{"formula": "SrCuCo2F8", "sg": "Cmmm", "xc": "r2SCAN+rVV10", "remark": "doubtful", "hole mass (harmonic mean over directions) [m_e]": 8.985}
{"formula": "Lu6RuO12", "sg": "R-3, no. 148", "xc": "DFT-r2SCAN", "density of states within about 0.4 eV of the Fermi level [states/eV per atom]": 0.418, "spin polarisation near the Fermi level [%]": 45.38, "largest spin moment on one atom [μB]": 1.511}
{"formula": "HfZnGa6", "sg": "P4/mmm", "case": "neutral Ga-on-Hf antisite, 32-atom cell, from the pure elements", "xc": "DFT-PBEsol", "formation energy [eV]": 2.09}
{"formula": "CoNi3", "sg": "R-3m", "xc": "DFT-PBEsol", "lowest optical phonon at the zone centre (negative if imaginary) [cm⁻¹]": 111.8}
{"formula": "(100) Hg2ZnO3 surface", "sg": "Cmc2_1, no. 36", "case": "film thickness 15.8 Å", "xc": "DFT-PBEsol", "surface energy [J/m²]": 0.47}
{"formula": "InGa4Al3N8", "sg": "P3m1, no. 156", "case": "neutral nitrogen vacancy (site 8 of 8), 48-atom cell, chemical potentials of the pure elements", "xc": "LAK", "remark": "doubtful: it includes the strain energy of another functional's geometry", "formation energy [eV]": 5.62}
{"formula": "Au2CuAg5", "sg": "I4/mmm, no. 139", "xc": "DFT-HSE06", "calculated band gap [eV]": 0.00}
{"formula": "molybdenum ditelluride", "sg": "P-6m2, no. 187", "case": "isolated sheet, 1L", "xc": "r2SCAN+rVV10", "cleavage energy [J/m²]": 0.32}
{"formula": "Ag2In", "sg": "P-6m2, no. 187", "case": "neutral indium vacancy (site 3 of 3), Ag-rich limit, 48-atom supercell", "xc": "r2SCAN+D3(BJ)-ATM+SOC", "remark": "doubtful: it includes the strain energy of another functional's geometry", "formation energy [eV]": 0.60}
{"formula": "KCO2H", "sg": "Cmcm, no. 63", "xc": "DFT-HSE06", "lattice constant a [Å]": 5.908, "lattice constant b [Å]": 6.880, "lattice constant c [Å]": 7.048, "density [g/cm³]": 1.950, "mean distance to the nearest neighbour [Å]": 1.513, "shortest distance between two atoms [Å]": 1.107}
{"formula": "(100) Pt8Sb surface", "sg": "I4/mmm, no. 139", "case": "film thickness 8.4 Å", "xc": "DFT-HSE06", "work function [eV]": 5.20}
{"formula": "ScLaSe3", "sg": "P2_1/m, no. 11", "xc": "MACE-MPA-0 (machine-learned potential)", "volume [Å³ per atom]": 27.8}
{"formula": "(10-10) Cd3SSeTe surface", "sg": "P6_3mc, no. 186", "case": "film thickness 11.3 Å", "xc": "DFT-HSE06", "ionization energy [eV]": 5.70}
{"formula": "(110) NbRuCu surface", "sg": "I4mm, no. 107", "case": "film thickness 11.4 Å", "xc": "DFT-r2SCAN", "density of states within about 0.2 eV of the Fermi level [states/eV per atom]": 0.593}
{"formula": "SrRhZnIn", "sg": "R3m, no. 160", "case": "iridium substitutional on rhodium, 1 out of 8", "xc": "DFT-HSE06", "density of states within about 0.4 eV of the Fermi level [states/eV per atom]": 0.447}
{"formula": "HfMoN", "sg": "P3m1", "case": "C substituting for N, 1 in 9", "xc": "PET-MAD-S 1.6 (machine-learned potential)", "substitution energy [eV]": 0.87}